First-principles data

HSE predicts that PtSeS (F-43m) has a theoretical band gap of 1.64 eV. GGA-PBEsol gives ScHf2Ti5N8 (I4/mmm) a volume of 10.1 Å³ per atom. r2SCANh predicts that K2NiS2 (Ibam) has a magnetic moment of 0.00 μB per atom. r²SCAN gives Lu2O2IBr (P4/nmm) an electron effective mass of 2.07 electron masses. r²SCAN predicts that Nb2CuBe3 (R-3m) has a volume of 12.0 Å³ per atom. r2SCAN+rVV10 predicts that LiCeON (P4/nmm) has a magnetic moment of 0.00 μB per atom. r2SCAN+D4 predicts that CuSiSe2Br (Pmn2_1) has a density of 4.58 g/cm³ and an energy above competing phases of 26 meV/atom. GGA-PBEsol predicts that Sc5S4 (P-3m1) has a density of 3.60 g/cm³ and a states at Fermi level of 0.72 per eV per atom.